Simulation summary

| Formula | Space group | System | Theory | Remark | Formation enthalpy [eV] |
|---|---|---|---|---|---|
| Ag7CuO4 | R-3m | neutral Cu self-interstitial, supercell size: 24 atoms, reference: pure elements | DFT (PBEsol) | - | 0.54 |
| PtSnS2Se2 | P3m1 | neutral Pt antisite on the Se site (next to 3 Pt), supercell size: 24 atoms, reference: pure elements | rev-vdW-DF2 | - | 1.01 |
| VMoS2Te2 | P3m1 | neutral vanadium vacancy defect, supercell size: 24 atoms, reference: pure elements | r2SCAN meta-GGA | doubtful: it includes the strain energy of another functional's geometry | 3.09 |
| Si3CO8 | C2 | neutral H interstitial, 24-atom cell, from the pure elements | r2SCAN meta-GGA | doubtful: it includes the strain energy of another functional's geometry | 1.40 |
| TiWC2 | R-3m | neutral Ti vacancy defect, supercell size: 28 atoms, reference: pure elements | DFT (PBE) | - | 4.70 |
| RuB2-type OsB2 | - | neutral H interstitial defect, 24-atom cell, B-rich growth conditions | PET-MAD-S 1.6 (machine-learned potential) | - | 1.62 |
| SnPb3SSe2Te | Pmmm | neutral Pb-on-S antisite, 32-atom cell, from the pure elements | DFT (PBE) | - | 2.69 |
| rutile GeO2 | - | neutral Ge vacancy defect, 24-atom cell, Ge-rich growth conditions | DFT (PBEsol) | - | 11.63 |
| In2PAs | P-4m2 | neutral As vacancy, 32-atom cell, from the pure elements | PET-OMat-S (machine-learned potential) | - | 2.14 |
| SnZn4SiO8 | I-4 | neutral Cu interstitial defect, supercell size: 28 atoms, reference: pure elements | DFT (PBE) | doubtful: it includes the strain energy of another functional's geometry | 2.88 |
| Cd4CsAs3 | R-3m | neutral Cd vacancy defect (4-fold site), supercell size: 32 atoms, reference: pure elements | r²SCAN+SOC | doubtful: it includes the strain energy of another functional's geometry | 1.29 |
| ZrHf2S6 | - | neutral Hf vacancy defect in a sheet, supercell size: 36 atoms, reference: pure elements | DFT (PBEsol) | doubtful: the cell's symmetry or starting geometry may have kept it from a lower structure | 9.50 |